Within r²SCAN+rVV10, a freestanding (001)-oriented antipolar Pbca HfO2 thin film with a thickness of 8 cation layers (Miller indices referred to a 10.0 × 5.2 × 5.0 Å cell, clean surface) (remark: not checked against measurements) is found to have an average nearest-neighbour bond length in cation plane 1 counted inwards from the surface (mean of upper and lower faces) of 2.077 angstrom, an average nearest-neighbour bond length in cation plane 2 counted inwards from the surface (mean of upper and lower faces) of 2.129 angstrom, an average nearest-neighbour bond length in cation plane 3 counted inwards from the surface (mean of upper and lower faces) of 2.133 angstrom and an average nearest-neighbour bond length in cation plane 4 counted inwards from the surface (mean of upper and lower faces) of 2.133 angstrom.
a free-standing (101) slab of tetragonal (P42/nmc) ZrO2 with 3 cation layers (Miller indices referred to a 3.6 × 3.6 × 5.2 Å cell, clean surface) was studied in r²SCAN+rVV10 (remark: not checked against measurements), where its average nearest-neighbour bond length in cation plane 1 counted inwards from the surface (mean of upper and lower faces) equals 2.163 angstrom and its average nearest-neighbour bond length in cation plane 2 counted inwards from the surface (mean of upper and lower faces) equals 2.164 angstrom.